First-principles data

Task: estimate the r²SCAN result for CaZr4Pd5 (P4/mmm, #123).
Answer: average Bader charge of Ca 1.35 e, average Bader charge of Zr 1.53 e and average Bader charge of Pd -1.49 e